DFT results

Q: What does EAM (force field) give for the (110) surface of CoCu3Ni (space group I4mm) (film thickness 5.3 Å)?
A: The surface energy is 1.7 J/m^2.

Task: estimate the r2SCAN meta-GGA result for the (100) surface of Co5Cu2 (space group Immm) (film thickness 3.7 Å).
Answer: surface energy 2.3 J/m^2

Task: estimate the DFT (PBEsol) result for the (110) surface of Al4Co5Cr (space group P4/mmm) (film thickness 6.0 Å).
Answer: surface energy 2.4 J/m^2

Task: estimate the EAM (force field) result for the (101) surface of Au4Ti (space group I4/m) (film thickness 6.7 Å).
Answer: surface energy 1.2 J/m^2